First-principles data

Calculations on diamond-structure Si (Fd-3m) in which Te replaces 1.85% of the atoms (N_Te = 9.2×10²⁰ cm⁻³) (periodic neutral impurities, r2SCAN lattice of the undoped host, spin-orbit coupling neglected) with TASK on r2SCAN geometries (remark: the same calculation in HSE06 missed its lab check; the mass is rough, as the band is strongly mixed) yield an optical effective mass of electrons m*_opt of 0.414 m0 and a bare plasma frequency ωp of 2.47 eV.
Calculations on the reaction [C2H6N]* + HfCl4 → Cl* + [C2H6N]HfCl3 at a full inhibitor layer of (dimethylamino)trimethylsilane (bound by SiMe3(NMe2) → SiC3H9* + C2H6N*; 1.3 per nm²) on bare TiSi2(001) in the C54 phase (cell footprint 1.57 nm², gas pressure set to 10 Pa) with transition-state theory on optB88-vdW//r2SCAN+rVV10 (remark: not checked against measurements; from a constrained structure, not a true saddle; the slab has a lower form; the top may be a constrained point on the way into the layer; with estimated vibrations) yield a lg(r_net / s⁻¹) per site, competing pathways excluded, T = 150 °C of 1.1, a lg(r_net / s⁻¹) per site, competing pathways excluded, T = 250 °C of 3.9 and a lg(r_net / s⁻¹) per site, competing pathways excluded, T = 350 °C of 3.7.